DFT (r2SCAN) gives intermetallic Ti3Ir2Au in P4/mmm, #123 a volume of 15.6 Å³/atom.
DFT (r2SCAN) gives intermetallic Y2NiZn3 in Pmm2, #25 a volume of 19.2 Å³/atom.